compound & symmetry & system & functional & remark & result \\
\hline
BaVCr2O7 & Pmmn & - & PBE+U & - & net moment 0.27 μB per atom \\
Cs2ZrBr3I3 & R3m & +3% biaxial strain in the (0001) plane, other dimensions held & HSE06@PBE & - & calculated band gap 3.40 eV \\
MoFe2Al & I4/mmm & +0.75% biaxial strain in the (001) plane & MACE-MPA-0 (machine-learned potential) & doubtful & energy relative to the unstrained cell 1.087 meV/atom; mean in-plane stress, positive in tension 1.849 GPa \\
Na3SbSeS3 & R3m & -2.25% biaxial strain in the (0001) plane & PBE+D3 & - & calculated band gap 1.75 eV \\
NaCuH2S2 & Pccm & - & r²SCAN & - & volume 16.3 Å³ per atom \\
ZrSiC2 & P3m1 & P3m1 order with 25% unlike pairs & PET-OMat-S+D3(BJ) (machine-learned potential) & - & volume 13.2 Å³ per atom \\
ThRu2Sn2 & I4/mmm & - & PET-OMat-S (machine-learned potential) & - & shear modulus (Hill average) 30.93 GPa; Young's modulus (Hill average) 85.81 GPa; elastic constant C11 153.6 GPa; elastic constant C12 133.4 GPa; elastic constant C13 94.20 GPa; elastic constant C33 191.2 GPa \\
K2Ca2AsBi & P4mm & on the lattice of K2Ca2AsSb & DFT-LDA & - & bulk modulus 24 GPa \\